Computed values

With DFT (LDA), we obtain for NaLiMnS2 (Cm) (remark: doubtful: it includes the strain energy of another functional's geometry) a ΔH_f of -0.94 eV atom⁻¹. Calculations on Mo2HfSi2C5 (P3m1) with revTPSS (remark: doubtful: it includes the strain energy of another functional's geometry) yield a ΔH_f of 0.07 eV atom⁻¹.